Simulation summary

Compound & Space group & Case & Method & Remark & Result & experimental value \\
\hline
A15 Nb$_3$Pt & Pm$\bar{3}$n, No. 223 & - & PBEsol+DMFT & - & largest lasting moment of a d shell in the paramagnet 0.136 μB; largest instantaneous moment of a d shell 1.737 μB & - \\
Al$_3$AsSb$_2$ & I$\bar{4}$m2, No. 119 & - & HSEsol & - & calculated widest gap near the Fermi level 1.573 eV; calculated gap between filled and empty levels 1.573 eV & - \\
lutetium oxyselenide & P$\bar{3}$m1, No. 164 & (11$\bar{2}$0) facet, slab thickness = 3.7 Å & TM & - & electron affinity 2.9 eV & - \\
niobium monosulfide & P$\bar{3}$m1, No. 164 & F$_\text{S}$, 1-in-18 replacement & r2SCAN & - & density of states within about 0.4 eV of the Fermi level 0.582 states/eV per atom & - \\
Zr5Ru & P4/mmm & (110) surface, 9.2 Å film & PBEsol & - & density of states within about 0.2 eV of the Fermi level 1.196 states/eV per atom & - \\
intermetallic VWAl & P3m1, No. 156 & (11$\bar{2}$0) facet, slab thickness = 4.3 Å & vdW-DF-C09 & - & density of states within about 0.2 eV of the Fermi level 0.924 states/eV per atom & - \\
intermetallic Sr$_2$Zn$_4$InAl$_3$ & C222, No. 21 & Ga$_\text{Zn}$ (site 2 of 3), 1-in-12 replacement & HSE06 & - & substitution energy -0.4 eV & - \\
intermetallic Mg$_2$YPt$_9$ & P4/mmm, No. 123 & - & HSE03 & - & density of states within about 0.4 eV of the Fermi level 0.644 states/eV per atom & - \\
ScZr4In5 & P4/mmm & neutral In vacancy (site 2 of 3), 40-atom cell, from the pure elements & PET-OMAD-S (machine-learned potential) & - & defect formation energy 2.4 eV & - \\
BaSr$_2$CaSb$_2$O & I4mm, No. 107 & - & PBEsol & - & energy of formation -1.6 eV/atom & - \\
aluminum monoxycarbide & I$\bar{4}$2d, No. 122 & He$_\text{i}^{0}$, supercell of 32 atoms & N12-SX & - & calculated widest gap near the Fermi level 2.760 eV; calculated gap between filled and empty levels 2.760 eV & - \\
FeCo3Ni8 & P-31m & - & GAM & - & density of states within about 0.4 eV of the Fermi level 1.107 states/eV per atom; spin polarisation near the Fermi level -74.22 %; largest spin moment on one atom 2.969 μB & - \\
CsCu$_2$Cl$_2$I & P2$_1$/m, No. 11 & Cl$_\text{i}^{0}$, supercell of 24 atoms & r²SCAN+D3(BJ) & - & net spin moment of the cell 1 μB; largest spin moment on one atom 0.190 μB & - \\
intermetallic Zr$_4$FeGa & P4/mcc, No. 124 & (110) facet, slab thickness = 4.6 Å & MACE-MPA-0 (machine-learned potential) & - & surface energy 1.6 J/m2 & - \\
PrRuSi$_2$ (praseodymium ruthenium silicide) & P2$_1$/m, No. 11 & - & vdW-DF2 & - & density of states within about 0.2 eV of the Fermi level 1.565 states/eV per atom; spin polarisation near the Fermi level 71.58 %; largest spin moment on one atom 1.979 μB & - \\
Mn$_3$FeP$_2$ (manganese iron phosphide) & Pm, No. 6 & Cu$_\text{Fe}$, 1-in-4 replacement & PBEsol & doubtful: it relaxed to a cell whose proportions differ from the given one's by over 8% & substitution energy 1.5 eV & - \\
intermetallic Pd$_5$AuCu$_2$ & I4/mmm, No. 139 & - & HSE06 & - & density of states within about 0.4 eV of the Fermi level 0.571 states/eV per atom & - \\
intermetallic Au$_2$SnBi & Pmmn, No. 59 & (100) facet, slab thickness = 8.8 Å & vdW-DF3-opt1 & doubtful & density of states within about 0.2 eV of the Fermi level 0.476 states/eV per atom & - \\
Ag2S & Cmcm & - & HSE06 & doubtful: it relaxed to a cell whose proportions differ from the given one's by over 8% & calculated widest gap near the Fermi level 1.923 eV; calculated gap between filled and empty levels 1.923 eV & Ag2S (α, monoclinic): band gap = 1.0 eV (298 K, approximate) \\
europium dicarbide & I4/mmm, No. 139 & (100) facet, slab thickness = 7.6 Å & HSE06 & - & density of states within about 0.2 eV of the Fermi level 0.295 states/eV per atom; spin polarisation near the Fermi level 71.27 %; largest spin moment on one atom 6.837 μB & - \\
intermetallic Ca$_2$ZnGa$_3$Al$_4$ & P$\bar{4}$m2, No. 115 & Ga$_\text{i}^{0}$, 30-atom host supercell, chemical potentials taken from the elemental phases & MACE-MPA-0 (machine-learned potential) & - & defect formation energy 1.7 eV & - \\
intermetallic Mn$_3$Sn & - & slab cut parallel to the (10$\bar{1}$0) plane, thickness ~9 Å, Pt replacing the outermost Sn atoms & HSEsol & - & net moment 3.0 μB/atom & - \\
InGaNAs & Pmc2$_1$, No. 26 & (110) facet, slab thickness = 16.4 Å & HSE06 & - & calculated band gap 0.9 eV & - \\
GeSeTe & P3m1, No. 156 & freestanding sheet, 4-layer-thick film & rMS-RPBEl & doubtful & work function 5.0 eV & - \\
Ga8As7Sb & Pm & neutral Ga vacancy (site 2 of 8), 32-atom cell & HSE06 & doubtful: the moment doesn't fit the electron count, so bands are partly filled on this k-mesh & calculated widest gap near the Fermi level 0.597 eV; calculated gap between filled and empty levels 0.000 eV; net spin moment of the cell 1.5 μB; largest spin moment on one atom 0.234 μB & - \\
NaHF2 & Pnnm & (001) surface, 10.3 Å film & r2SCAN & - & electron affinity 0.9 eV & - \\
TlSn2Br5 & Fmmm & Cd substituting for Tl, 1 in 4 & LDA & - & net spin moment of the cell 0.997 μB; largest spin moment on one atom 0.303 μB & - \\
intermetallic V$_2$FePt$_3$ & Cmmm, No. 65 & (010) facet, slab thickness = 17.0 Å & r2SCAN & not the ground state; doubtful & net moment 0.6 μB/atom & - \\
ordered HfS$_{0.25}$Se$_{1.75}$ & Pm, No. 6 & Ta$_\text{Hf}$ (site 3 of 4), 1-in-8 replacement & HSE06+D3(BJ) & - & calculated gap between filled and empty levels 0.000 eV & - \\
AlZrTe & P4/nmm & - & HSE06 & - & calculated band gap 0.0 eV & - \\
SrCa$_5$O$_6$ (strontium calcium oxide) & C2/m, No. 12 & Bi$_\text{Ca}$ (site 1 of 3), 1-in-15 replacement & MACE-MPA-0 (machine-learned potential) & - & substitution energy 4.4 eV & - \\
In$_2$Ga$_4$Te$_5$Se & Cm, No. 8 & - & PET-OMAD-S+D3(BJ) (machine-learned potential) & - & bulk modulus 32 GPa & - \\